Calculated properties

r2SCAN on r2SCAN+rVV10 geometries gives a surface Mo atom (bonded to 10 Mo, and to C of the adsorbate; level with the adsorbate-free surface's top heavy atom) beside intact adsorbed 1,2,4-triazole on clean (110) surface of molybdenum (coverage 0.89 per nm²) a Bader charge of Mo (ground state) of 0.12 e and a Bader charge of Mo (with the core hole, counting its charge) of -0.33 e.